Simulation summary

## Nb2V2Mo3 intermetallic (C2/m)
DFT (r2SCAN) results
CIE 1976 lightness: 83
CIELAB a* (+ red, − green): 0.00
b* value: 3
C*ab: 3

## La2InN (lanthanum indium nitride) (Cmcm)
DFT (r2SCAN) results
ρ × λ (worst axis): 52.6 ×10⁻¹⁶ Ω m²

## Mg2ZnGa (Amm2)
DFT (r2SCAN) results
average volume per atom: 18.4 Å³ per atom

## LiPuN2 (I41/amd)
DFT (r2SCAN) results
magnetic moment on the plutonium atom: 2.99 Bohr magnetons
magnetic moment on the nitrogen atom: -0.23 Bohr magnetons